- BaSn$_3$O$_4$, two-dimensional structure: rVV10 (remark: doubtful) ionization energy 5.30 eV